compound	space group	case	functional	remark	result
Sn2ZnMgO6	R3	-	r²SCAN+rVV10	-	compression modulus 169 GPa
YSc2InN4	P2/m	-	MACE-MPA-0 (machine-learned potential)	without LO-TO splitting	highest phonon wavenumber at q = 0 (without LO–TO splitting) 583 cm^-1
wurtzite Si0.5Ge0.5	P63mc	-	Tersoff (force field)	-	atomic volume 21.3 Å³/atom
Co7Fe	Cmm2	-	LAK	-	N(E) within ~0.2 eV of EF 0.766 states/eV per atom; spin polarization near the Fermi level -71.63 %; maximum local spin moment 2.925 μ_B
LiICl2	R-3m	-	SCAN	-	atomic volume 32.7 Å³/atom
Pb2In3	C2/m	-	MACE-MPA-0 (machine-learned potential)	doubtful	VRH shear modulus G 5.84 GPa; Young's modulus E in the Hill approximation 16.61 GPa; νH 0.421; longitudinal sound speed in the polycrystalline material 2.232 km s⁻¹; shear sound speed (polycrystalline) 0.823 km s⁻¹; elastic Debye temperature θD 90.33 K
Al2Y5LaO12	Cm	-	mBJ	-	computed energy band gap 5.47 eV
ordered Ga0.5Al0.5N	P3m1	-	GW (G₀W₀@LDA)	-	computed energy band gap 4.36 eV
InAlNSb	R3m	-2% biaxial strain in the (0001) plane	LDA	-	atomic volume 20.4 Å³/atom
CaZn2Ga2	P4/nmm	-	PET-OMAD-S (machine-learned potential)	without LO-TO splitting	highest phonon wavenumber at q = 0 (without LO–TO splitting) 233 cm^-1
H2PtO2	P-3m1	-	HSE06	-	computed energy band gap 0.00 eV
ordered Hf0.25Zr0.75O2	Pmm2	+0.5% biaxial strain in the (010) plane	SevenNet-l3i5 (machine-learned potential)	-	atomic volume 11.7 Å³/atom